formula & system & method & remark & result \\
\hline
amorphous InZnO_x (In/Zn = 5/1) & O atom (bonded to 3 In and 1 Zn; 3.87 Å from the defect) at an O vacancy (charge +2; the missing O was bonded to 2 In and 1 Zn; nearest metals Zn at 2.1 Å, In at 2.5 Å, In at 2.5 Å, Zn at 2.6 Å and In at 3.4 Å) & LAK on r2SCAN geometries & such values missed their lab check; a learned potential made the glass & quadrupole coupling C_Q of ¹⁷O 3.40 MHz \\
2×1-reconstructed Si(001), otherwise H-terminated & reaction GeH3SiH3(g) → GeH2SiH3* + H* (dissociative adsorption) at neighbouring atoms of two dimers in one row (bare Si and bare Si), 2.36 nm² simulation cell & RPBE//r2SCAN+rVV10 & not checked against measurements & adsorption energy before reaction (negative if bound) 0.10 eV; reaction energy (from the separated reactants to the product) -2.06 eV \\